Fe6Si [R-3m], (10-11) facet, terminated by a half layer of Si, with Fe beneath; r2SCAN meta-GGA; m_loc of the uppermost Fe sites 3.01 μB
Rb2Gd4Cu4S9 [C2/m], (100) surface, ending in half a plane of S over Rb; r2SCAN meta-GGA; m_loc of the uppermost Gd sites 6.94 μB
BaCrF5 [P2_12_12_1], (001) facet, terminated by 2 F, with BaF beneath; r2SCAN+U; m_loc of the uppermost Cr sites 2.37 μB
V3S4 [C2/m], (100) facet, terminated by a half layer of V, with S beneath; r2SCAN meta-GGA; m_loc of the uppermost V sites 2.03 μB
TlGdTe2 [R-3m], (0001) facet, terminated by a half layer of Tl, with Te beneath; r2SCAN+rVV10; m_loc of the uppermost Gd sites 7.03 μB
TiCrAs [P-62m], (10-10) facet, Ti-terminated, with As beneath; r2SCAN meta-GGA; m_loc of the uppermost Ti sites 1.07 μB; m_loc of the uppermost Cr sites 3.12 μB
CuNiF5 [P-1], (001) facet, terminated by a half layer of NiF, with F beneath; r2SCAN meta-GGA; m_loc of the uppermost Ni sites 1.65 μB; m_loc of the uppermost Cu sites 0.16 μB
NiAs-type CrSb, (10-11) facet, terminated by a half layer of Cr, with Sb beneath; r2SCAN meta-GGA; m_loc of the uppermost Cr sites 3.76 μB
Ca3CoIrO6 [R-3c], (11-20) facet, terminated by 2 Ca, with 2 O beneath; r2SCAN meta-GGA; m_loc of the uppermost Co sites 2.63 μB; m_loc of the uppermost Ir sites 0.39 μB
CsSmMnSe3 [Cmcm], (010) facet, Cs-terminated, with 2 Se beneath; r2SCAN+rVV10 (remark: 4f moments left out); m_loc of the uppermost Mn sites 4.21 μB
Ca2V3O8 [C2/m], (31-1) facet, terminated by 2 O, with VO beneath; r2SCAN+U; m_loc of the uppermost V sites 0.71 μB
Ti3Ge [I-4], (110) facet, Ti-terminated, with Ti and TiGe beneath; r2SCAN meta-GGA; m_loc of the uppermost Ti sites 0.57 μB
CsCeSiS4 [Pnma], (010) facet, terminated by a half layer of S, with CsCeSiS2 beneath; r2SCAN+rVV10; m_loc of the uppermost Ce sites 1.00 μB
NaGdSe2 [R-3m], (0001) surface, ending in half a plane of Na over Se; r2SCAN+rVV10; m_loc of the uppermost Gd sites 6.99 μB
dittmarite-type NH4CoPO4·H2O, (110) facet, H-terminated, with a half layer of H, O and O beneath; r2SCAN+U+rVV10; m_loc of the uppermost Co sites 2.55 μB
Ba3Cr2WO9 [P6_3/mmc], (10-12) facet, terminated by Ba (out of BaO2), with a half layer of Ba, 2 O (out of BaO2), Cr, 2 O, O, Ba, Cr2W2O8, Ba, O, 2 O, Cr and BaO2 beneath; r2SCAN+U; m_loc of the uppermost Cr sites 2.12 μB
YCrTeO6 [P-31c], (0001) facet, terminated by a half layer of Y, with 3 O beneath; r2SCAN+U; m_loc of the uppermost Cr sites 2.31 μB
ziesite (Cu2V2O7), (001) facet, Cu-terminated, with O beneath; r2SCAN meta-GGA; m_loc of the uppermost Cu sites 0.58 μB
spinel MnSc2Se4, (110) facet, terminated by a half layer of Se, with a half layer of Sc, a half layer of Se and MnScSe2 beneath; r2SCAN meta-GGA; m_loc of the uppermost Mn sites 4.25 μB
CoNb2(P2O7)3 [P2_1/c], (010) facet, O-terminated, with O, a half layer of O and O beneath; r2SCAN+U; m_loc of the uppermost Co sites 2.61 μB
Co2Pt3 [I4/mmm], (105) facet, Co2Pt3-terminated, with Co2Pt3 beneath; r2SCAN meta-GGA; m_loc of the uppermost Pt sites 0.29 μB; m_loc of the uppermost Co sites 2.25 μB
Li2FeSiO4 [Pmn21], (120) surface, ending in Li over FeO, half a plane of O and LiO; r2SCAN+U; m_loc of the uppermost Fe sites 3.29 μB
Gd3CuSiS7 [P6_3], (11-20) facet, terminated by Gd (out of GdS), with Gd, S (out of GdS) and S beneath; r2SCAN meta-GGA; m_loc of the uppermost Gd sites 6.91 μB
Sc2FeGe2 [C2/m], (100) facet, Ge-terminated, with Sc and Ge beneath; r2SCAN meta-GGA; m_loc of the uppermost Fe sites 2.40 μB